Ti segregated to the coincidence interface between Ru(0001) and N-terminated wurtzite AlN(000-1), one solute atom per 0.76 nm², matched at 4:3 surface cells, rotated by 30°, AlN strained by 0.5% and 0.5% | RPBE (remark: the same calculation in r2SCAN missed its lab check; an idealized interface, with no sites tried inside the AlN) | Rice-Wang change in the work of separation per solute atom (negative if embrittling) (solute on the Ru fracture surface) 1.21 eV
Sr2Pt2Cd [Immm], r2SCAN structure, axes a < b < c | DFT (r2SCAN) | product ρλ of resistivity and mean free path (constant mean free path, along a) 13.2 ×10⁻¹⁶ Ω m² | product ρλ of resistivity and mean free path (constant mean free path, along b) 14.5 ×10⁻¹⁶ Ω m² | product ρλ of resistivity and mean free path (constant mean free path, along c) 24.6 ×10⁻¹⁶ Ω m² | product ρλ of resistivity and mean free path (constant mean free path, from the conductivity's mean over directions) 16.2 ×10⁻¹⁶ Ω m²
amorphous ZrO2 sandwiched between TiN(001) electrodes with 5.2 additional O atoms/nm², N atom (bonded to 6 Ti at 2.11 to 2.23 Å; 2.2 Å into the electrode from the electrode's outer plane) in a stack | DFT (r2SCAN) (remark: one small model of the interface) | Bader charge of N (ground state) -1.79 e
dissociative electron ionisation of an isolated GaHFCl molecule giving neutral GaHCl, F⁺ and 2 outgoing electrons | CCSD(T)//ωB97X-D3(BJ) (remark: not checked against measurements) | thermochemical threshold energy at 0 K 22.85 eV
a-HfO2 (6.7 OH/nm²), reaction aniline → aniline* (which only swaps a proton with the surface), 1.19 nm² cell, gas at 10 Pa | transition-state theory on optB88-vdW//r²SCAN+rVV10 (remark: r2SCAN+rVV10 missed its lab check on sticking probabilities; one patch of a glass that a learned potential made; other bonds change too; the saddle may be that of another motion; the step only swaps a proton, and leaves the molecule whole; with estimated vibrations) | log10 of the reverse rate constant in s⁻¹ (250 °C) 1.7
CC(CF3)O* → CF3CO* + C* on Ir(111) | rev-vdW-DF2 | C-C distance in the transition state (breaking bond) 2.04 Å | magnitude of the transition state's imaginary frequency (rigid slab) 251 cm-1 | net Bader charge on the adsorbate in the transition state -0.77 e | zero-point correction to the forward barrier -0.04 eV
Al2O3 on cation-terminated In0.5Ga0.5As(001), Al atom (bonded to 6 O at 1.84 to 2.25 Å; 3.1 Å into the amorphous Al2O3 from the interface) in a stack | hybrid DFT (HSE06) (remark: one small model of the interface; the alloy is an ordered stand-in) | intrinsic-atomic-orbital (IAO) charge of Al (ground state) 1.27 e
aqueous-phase rupture of the Si–Ge linkage in SiH2(GeH3)-GeH3, a cluster mimicking SiGe, by HF2⁻ in the presence of NH4⁺, 3 further explicit waters, etchant at 1 mol/L, its parts already together, associative path | PBE0-D3(BJ)/SMD//B3LYP-D4 (remark: this method missed its lab check; in ωB97M-V/SMD it lies below a neighboring minimum, so is no barrier from that side) | Gibbs energy of the fourth transition state relative to the separated reactants (H transfer, 25 °C) 83.7 kJ/mol
beta-silicon nitride, C-Ge pair (C_N–Ge_Si), charge 0, spin 1/2, on the N site with 3 Si at a mean 1.73 Å, about Cs symmetry, nucleus: C with 2 Si at 1.80 Å and 1 Ge at 1.86 Å, part of the defect and with the most spin | hybrid DFT (HSE06) | isotropic ¹³C hyperfine coupling a 63.5 MHz | axial ¹³C hyperfine coupling b (A∥ = a + 2b) 67.1 MHz | net spin on the atom (in its Voronoi cell) 0.743 electrons | net s spin on the atom (in its PAW sphere) 0.022 electrons | net p spin on the atom (in its PAW sphere) 0.375 electrons
amorphous SiO2 with a surface OH density of 4.1 nm⁻², band of the O-H stretch of OH bonded to Si (2 modes per cell) at the reacting site before the step O-H* + SiCl4 → O-SiCl3* + HCl, 1.5 nm² cell | DFT (PBEsol) (remark: not checked against measurements; one small patch, and a learned potential made the glass; rough, from few k-points) | infrared intensity (per cell, summed over both in-plane directions) 160 km/mol
amorphous indium gallium oxide with an atomic In:Ga ratio of 2:1, In atom (bonded to 6 O; to 7 O without the defect; 2.57 Å from the defect) at an O vacancy (charge +2; the missing O was bonded to 3 In and 1 Ga; nearest metals Ga at 2.1 Å, In at 2.2 Å, In at 2.6 Å, In at 2.6 Å and Ga at 3.3 Å) | LAK on r²SCAN geometries (remark: such values missed their lab check, which had only other elements; a learned potential made the glass) | quadrupole coupling C_Q of ¹¹⁵In 268 MHz
bare (111)-oriented copper surface, C atom (in C6H15InN; bonded to 3 H and N; one of 2 alike) of reacted (3-dimethylaminopropyl)dimethylindium (split into C6H15InN (on Cu) and CH3 (on Cu)), coverage 1.14 per nm² | r²SCAN ΔSCF on r²SCAN+rVV10 geometries (remark: not checked against measurements; other products may be lower) | core-level C 1s binding-energy shift (relative to C bonded to 3 H and N in gaseous InMe2(dmp), after adding the adsorbate-free surface's work function) -1.10 eV | initial-state part of the C 1s shift (relative to C bonded to 3 H and N in gaseous InMe2(dmp), after adding the adsorbate-free surface's work function) 0.90 eV | final-state (screening) part of the C 1s shift (relative to C bonded to 3 H and N in gaseous InMe2(dmp), after adding the adsorbate-free surface's work function) -2.00 eV